Computed values

reaction Al(CH3CH(CH2)CH3)(N(CH3)2)* → Al(CH3CH(CH2)CH3)* + N(CH3)2* on Al/Sc-terminated Al3Sc(111)
functional: RPBE//rev-vdW-DF2
remark: this method puts whole depositions too far uphill
reaction energy E_rxn, non-interacting separate adsorbates: 0.32 eV

Si(100)-(2×1), with one F on each dimer atom, etch step (*Si)2SiF2 + F2(g) → (*Si)SiF3 + *SiF (F2 breaking the Si-Si back bond; once the site has reacted with 1 F2), 1.18 nm² cell
functional: ωB97M-V//r2SCAN+rVV10
remark: not checked against measurements
E(product) − E(separated reactants): -7.68 eV
ΔE_rxn (separated reactants → product, most favourable site found): -8.00 eV

pristine Ru(0001), reaction benzotriazole → C6H5N3* (with its ring open), cell footprint 1.01 nm²
functional: RPBE//r2SCAN+rVV10
remark: not checked against measurements
energy change from isolated reactants to adsorbed products, surface annealed: -1.43 eV

amorphous SiO2 with 4.1 OH/nm², reaction O-H* + SiH3Cl → O-SiH3* + HCl, cell footprint 1.45 nm²
functional: r2SCAN+rVV10
remark: not checked against measurements; one patch of a glass that a learned potential made; the reference surface relaxed to a lower form; the slab has a lower form
reaction energy from the separated reactants to the adsorbed products: -0.53 eV
overall energy change of reaction from isolated reactants to isolated products: -0.09 eV
energy of desorption of the volatile product: 0.43 eV

dissociation of cyclo[CH(O)CH2CH2CHCHCH]* into chd* and O* on the W(110) surface, chd: 1,3-cyclohexadiene
functional: RPBE//rev-vdW-DF2
remark: not checked against measurements
reaction energy E_rxn, non-interacting separate adsorbates: -1.36 eV

Mo native oxide, modeled as a-MoO3 with 4.1 OH/nm², reaction RuO4 → RuO4 (which only trades O with the surface, and is left with no bond to it), cell footprint 1.46 nm²
functional: ωB97M-V//r2SCAN+rVV10
remark: not checked against measurements; a product has no bond to the surface, and might desorb; one patch of a glass that a learned potential made
reaction energy from the separated reactants to the adsorbed products: -0.52 eV

Si0.5Ge0.5(100) 2×1 with a single Cl bonded to each dimer atom, etch step (*Si)SiCl3 → *SiCl + SiCl2(g) (SiCl2 leaving; once the site has reacted with 2 HCl), simulation cell with a 1.22 nm² cross-section parallel to the surface
functional: HSE06-D3(BJ)//r2SCAN+rVV10
remark: not checked against measurements; includes the strain of a crowded layer; one random arrangement of the alloy
ΔE_rxn before desorption of the products: 1.12 eV

cleavage of hydrogen from surface-bound CNH2, with CNH and H both staying adsorbed, on NiSi2(111) terminated by silicon
functional: RPBE//rev-vdW-DF2
remark: not checked against measurements
reaction energy E_rxn, non-interacting separate adsorbates: -0.03 eV

reaction Ti(CH3)(Cp)* → Ti(CH3)* + (Cp)* on Si-terminated C54-TiSi2(111)
functional: RPBE//rev-vdW-DF2
remark: this method puts whole depositions too far uphill; the surface itself rearranges
reaction energy E_rxn, non-interacting separate adsorbates: 0.40 eV

elementary step SiI(CH3)3* + * → Si(CH3)3* + I* on Cu(111)
functional: rev-vdW-DF2
remark: not checked against measurements
reaction energy E_rxn, non-interacting separate adsorbates: -0.65 eV

Pt(111) with a terrace O density of 0.9 per nm², etch step *PtO + *O → PtO2(g) (the Pt is an adatom, and takes O from the terrace), simulation cell with a 1.07 nm² cross-section parallel to the surface
functional: r2SCAN+rVV10
remark: not checked against measurements; its electronic state is in doubt
energy change of reaction through to fully separated products: 3.00 eV
ΔE_rxn before desorption of the products: 0.41 eV
E_des(product): 2.59 eV

pristine Mo(110), reaction MoOCl4 → MoCl4* + O* at a full inhibitor layer of aniline (bound by aniline → C6H6N* + ½ H2; 2.6 per nm²), cell footprint 1.54 nm²
functional: r2SCAN+rVV10
remark: not checked against measurements
reaction energy from the separated reactants to the adsorbed products: -2.57 eV

amorphous HfO2 with 6.7 OH/nm², reaction O-H* + Hf(NMe2)4 → O-Hf(NMe2)3* + HNMe2 (Hf(NMe2)4 = tetrakis(dimethylamido)hafnium) at a full inhibitor layer of pyrrole (bound by pyrrole + OH* → C4H4N* + H2O; 3.3 per nm²), cell footprint 1.19 nm²
functional: rev-vdW-DF2//r2SCAN+rVV10
remark: not checked against measurements; one patch of a glass that a learned potential made
reaction energy from the separated reactants to the adsorbed products: 0.03 eV
overall energy change of reaction from isolated reactants to isolated products: -0.67 eV

reaction Ir(EtCp)(CO)2* + H* → Ir(CO)2* + EtCpH* on Ir(111), EtCpH: 1-ethylcyclopentadiene
functional: RPBE//rev-vdW-DF2
remark: this method puts whole depositions too far uphill
reaction energy E_rxn, non-interacting separate adsorbates: -0.16 eV

cleavage of chlorine from surface-bound Ta(CH3)Cl, with Ta(CH3) and Cl both staying adsorbed, on TaSi2(10-12) terminated by silicon
functional: RPBE//rev-vdW-DF2
remark: this method puts whole depositions too far uphill
reaction energy E_rxn, non-interacting separate adsorbates: 0.28 eV

MoSi2(10-11) surface reaction CH3Cl* → CH3* + Cl* (hexagonal crystal structure, Si-terminated slab)
functional: optB88-vdW//rev-vdW-DF2
remark: not checked against measurements
reaction energy E_rxn, non-interacting separate adsorbates: -1.81 eV